{"formula": "FeGa2Al6", "sg": "P-62m, hexagonal", "xc": "PBEsol+DMFT at 600 K with a fixed double counting", "magnetic-ion share of the DMFT DOS at the gap edge where that share is smaller (0 if gapless or if a wide band sets the gap) [%]": 0.00, "DMFT average long-lived local moment per Fe atom [μ_B]": 0.37}
{"formula": "ThB2C", "sg": "R-3m, rhombohedral", "xc": "r2SCAN", "shear modulus [GPa]": 131, "E [GPa]": 318}
{"formula": "La3MnBi5", "sg": "P63/mcm", "xc": "r2SCAN", "enthalpy of formation [eV/atom]": -0.83}
{"formula": "Mn3Co", "sg": "Cmcm, orthorhombic", "case": "(001)-oriented surface", "xc": "r2SCAN", "E_vac − EF [eV]": 4.59}
{"formula": "calcium hydride bromide (CaHBr)", "sg": "P4/nmm, tetragonal", "xc": "r2SCAN+rVV10", "compression modulus [GPa]": 30}
{"formula": "ZnIn2GeN4", "sg": "I-42m, tetragonal", "case": "(102)-oriented surface", "xc": "r2SCAN", "VBM depth below vacuum [eV]": 5.25}
{"formula": "V8MoCr2", "sg": "C2/m, monoclinic", "case": "(010)-oriented surface", "xc": "r2SCAN", "surface energy per unit area [J/m2]": 2.61}
{"formula": "CaLa3H8", "sg": "Pm-3m, cubic", "case": "(211)-oriented surface", "xc": "r2SCAN", "surface energy per unit area [J/m2]": 0.97}
{"formula": "PtSbS", "sg": "P2_13, cubic", "case": "compare: mixture", "xc": "RPBE against the same mixture relaxed again", "E_RPBE(compound) − E_RPBE(competing-phase mixture) [meV per atom]": 54}
{"formula": "NaHgAsO4", "sg": "Cmcm", "xc": "HSE06", "calculated E_gap [eV]": 2.95}
{"formula": "MgFeGaO4", "sg": "P4_122, tetragonal", "xc": "r2SCAN+U", "compression modulus [GPa]": 191}
{"formula": "B2 ScAl", "sg": "Pm-3m", "case": "(110) surface", "xc": "PBEsol", "E_vac − EF [eV]": 3.79}